Computed values

According to r2SCAN, the Be-Ti pair (Be_Si–Ti_Si) in 4H-SiC in No. 186 (4H, q = -2, Si site with 4 C at 1.89–1.90 Å and Si site with 4 C at 1.88–1.89 Å) (remark: such values missed their lab check) has an initial-state ΔBE(C 1s) vs. defect-free crystal (single atom at r = 1.2 Å from defect center) of -1.87 eV, an initial-state ΔBE(C 1s) vs. defect-free crystal (single atom at r = 2.0 Å from defect center) of -1.40 eV, an average change in carbon 1s binding energy from its perfect-crystal value for 2 atoms 2.6 Å from the defect center (initial-state approximation) of -1.19 eV, an average change in silicon 2p binding energy from its perfect-crystal value for 2 atoms 2.7 Å from the defect center (initial-state approximation) of -0.93 eV, an average change in carbon 1s binding energy from its perfect-crystal value for 2 atoms 3.0 Å from the defect center (initial-state approximation) of -1.67 eV and an initial-state ΔBE(C 1s) vs. defect-free crystal (single atom at r = 3.4 Å from defect center) of -0.97 eV.